Simulation summary

We ran PBEsol on F6NaRbZn in P312 (remark: doubtful: two programs disagree under PBEsol) and found that its density of states within about 0.2 eV of the Fermi level is 1.575 states/eV per atom.
We ran MN12-SX on CuNb2Sb3 in P-4m2 (uniaxial [001] strain of +1.5%) and found that its density of states within about 0.2 eV of the Fermi level is 0.398 states/eV per atom.
When Hf2NW in Immm is calculated with r²SCAN+SOC, the density of states within about 0.2 eV of the Fermi level is 0.556 states/eV per atom and the mean Fermi velocity is 2.982 10⁵ m/s.
We ran r²SCAN-L on ordered Sn0.375Si0.125Ge0.5 in Amm2 (+1% biaxial (100) strain at constant perpendicular cell length) and found that its density of states within about 0.2 eV of the Fermi level is 0.063 states/eV per atom.
We ran HSE06 on Al2CNTa4 in P-3m1 (remark: doubtful: the k-mesh, or the interpolation on it, may be too coarse) and found that its density of states within about 0.2 eV of the Fermi level is 0.222 states/eV per atom.
We ran HSE06 on Al3Au4Zn in P4/mmm and found that its density of states within about 0.2 eV of the Fermi level is 0.218 states/eV per atom.
When magnesium silicide in P4/nmm is calculated with vdW-DF3-opt1, the density of states within about 0.2 eV of the Fermi level is 0.284 states/eV per atom.
We ran LDA on ordered ZrS0.5Se0.5Te in P3m1 ((0001) in-plane biaxial strain of -3%) and found that its density of states within about 0.2 eV of the Fermi level is 0.317 states/eV per atom, its energy relative to the unstrained cell is 16.24 meV/atom and its mean in-plane stress, positive in tension is -3.391 GPa.
We ran HSE12s on AlCaOSc2 in P4/mmm and found that its density of states within about 0.2 eV of the Fermi level is 0.453 states/eV per atom, its shear modulus (Hill average) is 60.87 GPa, its Young's modulus (Hill average) is 148.5 GPa, its elastic constant C11 is 154.5 GPa, its elastic constant C12 is 84.97 GPa and its elastic constant C13 is 37.90 GPa.
We ran MS-PBEl on L21 Cu2InSc ((001) in-plane biaxial strain of -1%) and found that its density of states within about 0.2 eV of the Fermi level is 0.355 states/eV per atom, its mean Fermi velocity is 6.244 10⁵ m/s, its energy relative to the unstrained cell is 2.082 meV/atom and its mean in-plane stress, positive in tension is -1.379 GPa.
When Ca3MgO in Pm-3m is calculated with r²SCAN+D3(BJ), the density of states within about 0.2 eV of the Fermi level is 0.512 states/eV per atom.
We ran r²SCAN on ordered MgGe0.5Si0.5 in Amm2 and found that its density of states within about 0.2 eV of the Fermi level is 0.311 states/eV per atom, its Drude plasma energy (mean over directions) is 5.614 eV and its resistivity times mean free path, ρλ (mean over directions) is 14.20 10⁻¹⁶ Ω m².
When C4MoSi2Ti in P3m1 (at 4 gigapascals) is calculated with r²SCAN+SOC, the density of states within about 0.2 eV of the Fermi level is 0.222 states/eV per atom.
We ran WC on Hf3CN2 in P-62m (on the lattice of Nb3CN2) and found that its density of states within about 0.2 eV of the Fermi level is 0.616 states/eV per atom.
When HfTe in P-6m2 is calculated with LDA, the density of states within about 0.2 eV of the Fermi level is 0.115 states/eV per atom.
We ran optB88-vdW on Pt2Rh in I4/mmm and found that its density of states within about 0.2 eV of the Fermi level is 2.023 states/eV per atom and its mean Fermi velocity is 3.428 10⁵ m/s.